Calculated properties

N2H4 adsorption on fluorinated bixbyite Y2O3(111), bridging F coverage 3.1 nm⁻², undissociated, 0.52 molecules/nm² | r²SCAN+rVV10 | adsorbate net charge from Bader analysis: 0.04 e | E_vac(after adsorption) − E_vac(before adsorption): -0.44 eV